Simulation summary

HfGeN2O (Cc) by DFT-PBE => electron effective mass 0.68 m₀
ordered Zn0.6Cd0.4S0.6Se0.4 (Cm) by DFT-PBE => electron effective mass 0.11 m₀
CsRbSnBr3I3 (C2) by DFT-PBE => electron effective mass 0.23 m₀
2H-tin(IV) sulfide (P-3m1), two-dimensional crystal, 3-layer by PBE+D3(BJ) => electron effective mass 0.39 m₀
ordered W0.75Mo0.25S1.5Se0.5 (Cm), two-dimensional crystal, 2-layer by optB88-vdW (remark: doubtful) => electron effective mass 0.52 m₀
Al6As4SbP (C222) by DFT-r2SCAN (remark: doubtful) => electron effective mass 0.30 m₀
ordered YScAl0.5In1.5N4 (P2) by DFT-PBE => electron effective mass 0.18 m₀
ordered AlGaMg0.5Zn0.5O4 (Imm2) by r2SCAN+rVV10 => electron effective mass 0.33 m₀
ordered Al0.25Ga0.75N (Cm) by DFT-PBEsol => electron effective mass 0.21 m₀
YInGa4Al2N8 (Cm) by DFT-PBE => electron effective mass 0.20 m₀
scandium aluminum indium nitride (Sc3AlIn2N6) (Cm) by DFT-PBEsol => electron effective mass 0.49 m₀
cadmium(II) chloride (P-4m2), two-dimensional crystal, 2-layer by PBE+D3(BJ) => electron effective mass 0.46 m₀